DFT results

crystal	space group	system	theory	remark	result
Ti2NbNiSi8	Pmm2	-	PET-OMat-S (machine-learned potential)	without LO-TO splitting	highest-frequency Γ mode without LO–TO splitting 440 1/cm
Pb$_3$ZnS$_2$Se$_2$	Cm, #8	-	DFT-PBEsol	-	mean atomic volume 30 Å^3/atom
TaTi2C2Si	P-6m2	-	DFT (LDA)	-	ΔE$_f$ -0.8 eV per atom
W3MoS2Te6	Pm	-	r²SCAN+D3(BJ)	-	near-Fermi-level density of states (DOS, window half-width ≈ 0.4 eV) 0.248 states/eV per atom
ordered In$_{0.25}$Ga$_{0.75}$As	Cm, #8	+1.6% (100) biaxial strain	PET-OMat-S+D3(BJ) (machine-learned potential)	-	mean atomic volume 25 Å^3/atom
TaWAl10	P312	-	SevenNet-l3i5 (machine-learned potential)	-	modulus of rigidity (Hill average) 39.07 GPa; polycrystalline Young's modulus (Hill) 106.2 GPa; C$_{11}$ 173.0 GPa; C$_{12}$ 111.7 GPa; C$_{13}$ 93.40 GPa; C$_{33}$ 190.3 GPa
LaScNb$_2$O$_8$	C2, #5	-	SevenNet-l3i5 (machine-learned potential)	-	modulus of rigidity (Hill average) 34.54 GPa; polycrystalline Young's modulus (Hill) 95.13 GPa; Poisson's ratio (Voigt–Reuss–Hill average) 0.377; longitudinal acoustic velocity (polycrystalline average) 5.712 km s⁻¹; aggregate shear-wave velocity V$_S$ 2.538 km s⁻¹; elastic Debye temperature θ$_D$ 364.1 K
Y2Te3	-	sheet	HSE06@PBE	-	conduction band minimum below the vacuum level 4.2 eV